First-principles data

| compound | system | method | remark | result |
|---|---|---|---|---|
| amorphous Ga-Zn oxide (Ga:Zn = 1:5) | Zn atom (bonded to 3 O and 1 H; to 4 O without the defect; 1.79 Å from the defect) at an O vacancy holding one H (charge +1; as H on metal; the missing O was bonded to 1 Ga and 2 Zn; nearest metals Ga at 1.8 Å, Zn at 1.9 Å, Zn at 2.4 Å, Zn at 3.3 Å and Zn at 3.6 Å) | LAK on r²SCAN geometries | such values missed their lab check; a learned potential made the glass; the sign means little, as η is near 1 | QCC C_Q for Zn-67 -18.9 MHz |
| a-In–Ga–Zn–O with cation ratio In:Ga:Zn = 1:3:6 | Zn atom (bonded to 4 O at 1.96 to 2.02 Å), defect-free, quenched sample 8 | r²SCAN | such values missed their lab check; a learned potential made the glass | QCC C_Q for Zn-67 33.3 MHz; EFG asymmetry parameter η 0.31 |